Simulation summary

Crystal	Space group	System	Functional	Remark	Result
α-cristobalite SiO2(101) with 4.9 single silanols per nm²	-	etch step (*O)SiF3 + HF(g) + HF(g) → *OH + HF(g) + SiF4(g) (HF breaking the last Si-O back bond, with a second HF as the proton's relay; once the site has reacted with 2 HF), 1.63 nm² cell	rev-vdW-DF2//r2SCAN+rVV10	r2SCAN+rVV10 missed its lab check on barriers; a higher saddle may lie on the way; the saddle covers only a later part of the step; the saddle covers only part of the step	reverse barrier (from the adsorbed products) 1.09 eV
ordered Hf$_{0.5}$Zr$_{0.5}$O$_2$	Pc	$\mathrm{Ta_{Hf}}$–$\mathrm{H_{i}}$ complex, M$_{tot}$ = 0 μ_B at q = +2, M$_{tot}$ = 1 μ_B at q = +1	r2SCAN	one charge is never the lowest (negative U); the pair isn't bound at some charges; such energies were too low in their lab check	vertical photoionization energy (electron release from charge +1) 1.55 eV
InAlP$_2$ (P-4m2) with S replacing 6.25% of the P atoms, i.e. 1.4×10²¹ S atoms per cm³	-	ordered alloy, neutral dopants in a periodic supercell, undoped r2SCAN lattice parameters, without SOC	LAK on r2SCAN geometries	not checked against measurements	calculated band gap of the undoped host 2.322 eV
XeF2 adsorbed on bare bixbyite Y2O3(111)	-	coverage 0.52 per nm², intact	r2SCAN+rVV10	at best metastable, as a reacted form is lower in r2SCAN+rVV10	shortest bond from adsorbate F to surface Y 2.53 Å; largest change in Xe-F bond length on adsorption 0.029 Å
the gas-phase oxidative addition RhCl(CO) + PH3 → RhH(PH2)Cl(CO)	-	-	ωB97X-D3(BJ)	-	reaction entropy at 298 K and 1 bar -142.4 J/(mol K); zero-point contribution to the reaction enthalpy 8.6 kJ/mol
ZnO	P63mc	wurtzite structure, in biaxial tension in (10-10), equal strains in the plane, free along its normal	r2SCAN	-	lowest phonon frequency (over a small supercell's wavevectors without the translations, negative if imaginary, at 8% biaxial strain) 2.09 THz; lowest phonon frequency (over a small supercell's wavevectors without the translations, negative if imaginary, at 12% biaxial strain) 2.11 THz
wurtzite-phase AlN(0001) layer between two aluminum (111) contacts held at the same potential	-	8 cation planes thick, fcc Al strained to fit the film, abrupt single-domain model, polarized from bottom to top, with one N vacancy in the layer of cation plane 5 from the bottom, one per 58 Å², neutral cell	PBEsol with a finer k-mesh on r2SCAN+rVV10 geometries	not checked against measurements; an electrode reconstructed	vacancy formation energy (relative to N2 at 0 K, uncorrected) 5.27 eV
amorphous Ga-Zn oxide (Ga:Zn = 5:1)	-	Ga atom (bonded to 4 O; 3.80 Å from the defect) at an O vacancy holding two H (charge +2; as one H on metal and a hydroxyl; the missing O was bonded to 3 Ga; nearest metals Ga at 1.9 Å, Ga at 2.0 Å, Ga at 2.1 Å, Zn at 3.0 Å and Ga at 3.1 Å)	r2SCAN	not checked against measurements; a learned potential made the glass; without the cell's charged background, about 0.2 eV higher per unit of positive charge; with the core hole its sign may differ	initial-state Ga 1s binding-energy shift (relative to its element's mean in the defect-free film) 0.02 eV; initial-state Ga 1s binding-energy shift (relative to the same atom without the defect) 0.01 eV